At the r²SCAN + SOC + Boltzmann transport with a constant mean free path level, La₅Cu₄As₄O₄Cl₂ (I4/mmm) (at the r2SCAN equilibrium geometry) (remark: not checked against measurements) shows a three-axis-averaged transverse orbital Δρ/ρ(0) at Bℓ = 100 T nm (ℓ the mean free path) of 3.9 %, a three-axis-averaged transverse orbital Δρ/ρ(0) at Bℓ = 1000 T nm (ℓ the mean free path) of 150 %, a longitudinal orbital MR ratio [ρ(B) − ρ(0)]/ρ(0) at Bℓ = 100 T nm, three-axis mean of 2.7 % and a longitudinal orbital MR ratio [ρ(B) − ρ(0)]/ρ(0) at Bℓ = 1000 T nm, three-axis mean of 20 %.
At the LAK + Boltzmann transport with a constant mean free path level, Ta2NiSe7 (C2/m) (r2SCAN structure, axes b < a < c) (remark: not checked against measurements; without dispersion, so weakly bound layers or chains may lie too far apart; its Fermi surface is small, so slight doping could change this greatly) shows a three-axis-averaged transverse orbital Δρ/ρ(0) at Bℓ = 100 T nm (ℓ the mean free path) of 3.4 %, a three-axis-averaged transverse orbital Δρ/ρ(0) at Bℓ = 1000 T nm (ℓ the mean free path) of 94 %, a longitudinal orbital MR ratio [ρ(B) − ρ(0)]/ρ(0) at Bℓ = 100 T nm, three-axis mean of 1.6 % and a longitudinal orbital MR ratio [ρ(B) − ρ(0)]/ρ(0) at Bℓ = 1000 T nm, three-axis mean of 22 %.